Simulation summary

r²SCAN run on h-boron nitride, Al–C complex (Al_B–C_B), defect charge -1, lattice constants taken from experiment finished: Bader charge of one N atom 3.0 Å from the defect center = -1.86 e, Bader charge of one B atom 3.0 Å from the defect center = 2.21 e, Bader charge of one B atom 3.1 Å from the defect center = 2.22 e, Bader charge of one N atom 3.3 Å from the defect center = -2.21 e, Bader charge of one B atom 3.4 Å from the defect center = 2.22 e, Bader charge of one N atom 3.5 Å from the defect center = -2.21 e
r²SCAN on r²SCAN+rVV10 geometries run on hydroxylated (0001) surface of hexagonal La2O3 with 10.0 OH groups per nm², N atom (in C8H20N2OTa; bonded to C and Ta; accepting an H bond from O) of the adsorbed product of the step O-Ta(NtBu)(NEt2)2* + H2O → O-Ta(NtBu)(NEt2)(OH)* + HNEt2 (earlier: Ta(NtBu)(NEt2)3 binds at O-H and loses NEt2 as HNEt2), θ = 0.83 nm⁻² (remark: one of several forms of this termination; the surface is metastable, as it has a lower form; the product may have lower forms; a little less sure, as it converged slowly) finished: final-state Bader charge of N, including the core-hole charge = -1.19 e, screening electrons gained by the adsorbate with the core hole (Bader count, which overstates charge transfer) = 0.24
r²SCAN on r²SCAN+rVV10 geometries run on clean c-TaN(100) with a distorted structure, N atom (bonded to H and 2 C, and to Ta of the surface) of intact adsorbed pyrrole, θ = 0.65 nm⁻² (remark: the thin slab distorts; the surface is metastable, as it has a lower form) finished: ground-state Bader charge of N = -1.06 e, final-state Bader charge of N, including the core-hole charge = -1.12 e, screening electrons gained by the adsorbate with the core hole (Bader count, which overstates charge transfer) = 0.57
r²SCAN on r²SCAN+rVV10 geometries run on a-SiO2 (4.1 OH/nm²), N atom (in C2H8NSi; bonded to H, C and Si; accepting an H bond from O) of the adsorbed product of the step O-SiH2(NEt2)* → O-SiH2(NHEt)* + CH2=CH2 (earlier: SiH2(NEt2)2 binds at O-H and loses NEt2 as HNEt2), θ = 0.69 nm⁻² (remark: one small patch, and a learned potential made the glass; the surface is metastable, as it has a lower form; the product may have lower forms) finished: ground-state Bader charge of N = -1.56 e, final-state Bader charge of N, including the core-hole charge = -1.37 e, screening electrons gained by the adsorbate with the core hole (Bader count, which overstates charge transfer) = 0.14